Computed values

According to r²SCAN with a full core hole, an O atom (neighbours Zn at 1.97 Å (which has 4 O), In at 2.23 Å (6 O), In at 2.26 Å (6 O), In at 2.27 Å (6 O)) in amorphous phase of InGaZnO4 (3 K/ps quench) (quenched, defect-free, sample ID 4, 1 eV broadening applied, energy calibrant: measured ZnO peak) (remark: such values missed their lab check; a learned potential made the glass) has a rising-edge energy at 0.25 Mb in the O K-edge absorption spectrum of 531.64 eV, a centroid energy of the O K-edge absorption spectrum between 528 and 548 eV of 538.19 eV, an O K-edge NEXAFS peak position (1st of 3) of 533.1 eV, an E_peak (O K-edge XAS, 2nd of 3 peaks) of 537.3 eV and an energy of the 3rd of 3 peaks in the O K-edge XAS spectrum of 539.3 eV.